Computed values

Ag3Mn2Br8 (C2/m) / r²SCAN+U+rVV10 / bulk resistivity times mean free path along the axis where the product is largest: 826 ×10⁻¹⁶ Ω m² / spin polarisation of the current: 100 %
CuNiCa2 (R3m) / r²SCAN+rVV10 / absorption cross section per unit volume of a small sphere in water from 400 to 700 nm: 31 μm²/μm³ / absorption cross section per unit volume of a small sphere in water from 700 to 1350 nm: 9.1 μm²/μm³
PtMgY (Pnma) / r²SCAN / absorption cross section per unit volume of a small sphere in water from 400 to 700 nm: 24 μm²/μm³ / absorption cross section per unit volume of a small sphere in water from 700 to 1350 nm: 5.0 μm²/μm³
AgPd3Mg4 (R-3m) / r²SCAN / Pd 4d electron count per atom (filled states): 9.7 / normalized first moment of the occupied Pd 4d projected density of states about E_F: -3.12 eV / Ag 4d electron count per atom (filled states): 9.9 / normalized first moment of the occupied Ag 4d projected density of states about E_F: -5.56 eV